First-principles data

Calculations on CoNiCu₃ (Imm2) with SOGGA yield a DOS near EF (about ±0.2 eV) of 1.020 states/eV per atom, a spin polarisation of the electronic states near the Fermi level of -61.55 % and a largest local magnetic moment (spin contribution) of 1.622 Bohr magnetons.

Calculations on Au3Ge (Imm2) with PET-OMat-S (machine-learned potential) yield a heat of formation of 0.0 eV atom⁻¹.

With r²SCAN+SOC, we obtain for TiZr₈ (P6/mmm) a DOS near EF (about ±0.2 eV) of 0.918 states/eV per atom.

Calculations on Ba₂GeSe₄ (P2₁/m) (+2% (100) biaxial strain) with DFT (PBEsol) yield a calculated Eg (direct) of 1.350 eV.